Computed values

We ran r2SCAN meta-GGA on a Zn atom (with a share of the trapped electrons; neighbours O at 1.95, 2.04 and 2.04 Å; nearest metal Ga at 2.55 Å; 1.67 Å from the defect) at an O vacancy (charge 0; the missing O was bonded to 1 Ga and 2 Zn; nearest metals Ga at 1.5 Å, Zn at 1.7 Å, Zn at 2.8 Å, In at 3.1 Å and Ga at 3.6 Å) in amorphous InGaZnO4 of low density (4.75 g/cm³) (remark: a learned potential made the glass) and found that its ns(defect) − ns(no defect) within the same atom's sphere is 0.05.